| Formula | Space group | Case | Functional | Remark | Result |
|---|---|---|---|---|---|
| Ca3Mg2Al | P2/m, monoclinic | neutral point defect Mg_Al, supercell of 48 atoms | rev-vdW-DF2 | - | density of states within about 0.4 eV of the Fermi level 0.657 states/eV per atom |
| Y3Sc5N8 | Cm | neutral N vacancy (site 5 of 8), 32-atom cell | PBEsol | - | density of states within about 0.4 eV of the Fermi level 0.165 states/eV per atom |
| beta-gallium telluride | - | point defect Ge_Te, substitution level 1/16 | rVV10 | - | substitution energy 1.5 eV |
| Ti3Ir3Si2Ge | P-6, hexagonal | - | PET-MAD-S 1.6 (machine-learned potential) | doubtful: the cell and its end members may not have kept one structure | energy of mixing from TiIrGe and TiIrSi in the P-62m structure -15.22 meV/atom |
| MnRu2Al5 | I4/mmm, tetragonal | - | PET-OMat-S (machine-learned potential) | - | bulk modulus 152 GPa |
| SnPt4S7Se3 | P3m1, trigonal | point defect Al_Pt (site 3 of 4), substitution level 1/12 | LDA | doubtful: it includes the strain energy of another functional's geometry | substitution energy -1.6 eV |
| LiH2N | - | 2D form | v2-sregTM | - | electron affinity 1.4 eV |
| Pb3Sn2SSe4(100) | I4/mmm, tetragonal | 6.4 Å thick layer | optB88-vdW | - | calculated band gap 0.0 eV |
| Fe4ZnGa(010) | C2/m, monoclinic | 4.0 Å thick layer | PBEsol+SOC | - | density of states within about 0.2 eV of the Fermi level 0.950 states/eV per atom; largest spin moment on one atom 2.618 μB; largest orbital moment on one atom, in size 0.076 μB |
| Ca2PtAu(010) | Amm2, orthorhombic | 5.8 Å thick layer | HSE06 | - | calculated band gap 0.0 eV |
| AgGa6Sn | P4/mmm | Mg substituting for Ag, 1 in 4 | PBEsol | - | substitution energy -0.5 eV |
| UPtGe | Imm2, orthorhombic | - | r2SCAN | doubtful: it includes the strain energy of another functional's geometry | formation energy -0.8 eV/atom |
| MoGaO3 | C2/c, monoclinic | - | LDA | not the ground state | magnetic moment 0.3 μB/atom |
| LiNbO3-type zinc metagermanate | - | - | vdW-DF-C09 | - | calculated widest gap near the Fermi level 1.734 eV; calculated gap between filled and empty levels 1.734 eV |
| FeCo3Pt2Ni6 | Immm, orthorhombic | - | PBEsol | - | formation energy 0.0 eV/atom |
| RuAl3 | P42/mnm | In substituting for Al (9-fold site), 1 in 24 | PBEsol | - | substitution energy 0.7 eV |
| BaCaCdSb2 | Cmc21 | neutral Sb-on-Cd antisite, 30-atom cell, from the pure elements | PBEsol | - | formation energy 1.5 eV |
| Ta2Nb5Pd | I4/mmm | - | PBEsol | - | density of states within about 0.4 eV of the Fermi level 0.972 states/eV per atom |
| YFe4As2 | P42/mnm | (100) surface, 3.6 Å film | PBEsol+SOC | - | magnetic moment 1.1 μB/atom |
| Mn3Co3Si2 | R3m | (11-20) surface, 7.9 Å film | r2SCAN | - | mean distance to the nearest neighbour 2.375 Å; distance between the film's outermost nuclei 6.817 Å; shortest distance between two atoms 2.310 Å |
| ordered Sr0.75Ca0.25ZrN2 | C2/m, monoclinic | - | HSE06 | - | formation energy -1.2 eV/atom |
| TiSe | Pnma | (110) surface, 6.0 Å film | LDA | - | density of states within about 0.2 eV of the Fermi level 0.839 states/eV per atom |
| KAgRuCl6 | P312 | neutral Ag interstitial, 27-atom cell | HSE06 | - | calculated gap between filled and empty levels 0.332 eV; net spin moment of the cell 5 μB; largest spin moment on one atom 1.401 μB |
| La4Bi2AsN2 | C2/m, monoclinic | point defect Sb_Bi, substitution level 1/6 | r²SCAN+SOC | - | density of states within about 0.4 eV of the Fermi level 0.253 states/eV per atom |
| RbNaSe(100) | P4/nmm, tetragonal | 12.0 Å thick layer | HSE06 | - | calculated band gap 2.5 eV |
| Ga4Al2As5P | C222, orthorhombic | - | PBEsol | - | hole mass (harmonic mean over directions) 0.150 m_e; shear modulus (Hill average) 43.19 GPa; Young's modulus (Hill average) 108.1 GPa; highest zone-centre vibration of the computed cell 380.5 cm⁻¹; energy of mixing from Ga2AlP3 and Ga2AlAs3 in the I-4m2 structure 6.170 meV/atom; Poisson's ratio (Hill average) 0.252 |
| Ti4Al3 | Cmmm, orthorhombic | neutral point defect V_Al, supercell of 28 atoms, under aluminum-rich conditions | HSE06 | doubtful: it includes the strain energy of another functional's geometry | formation energy 2.7 eV |
| orthorhombic Ti3Sn | - | - | SOGGA11 | - | density of states within about 0.4 eV of the Fermi level 1.167 states/eV per atom |
| Sc6RuP2 | P31m, trigonal | point defect Hf_Sc (11-fold site), substitution level 1/18 | PBEsol | - | substitution energy 0.3 eV |
| SrMg2O3(100) | Immm, orthorhombic | 10.0 Å thick layer | SCAN+rVV10 | doubtful: it includes the strain energy of another functional's geometry | surface energy 1.6 J/m2 |
| TaAgS2 | P63/mmc | (10-10) surface, 14.2 Å film | r²SCAN+D3(BJ)-ATM | - | work function 4.4 eV |
| Ba4Mg4AsP3O2 | Amm2, orthorhombic | - | r2SCAN | - | calculated band gap 0.7 eV |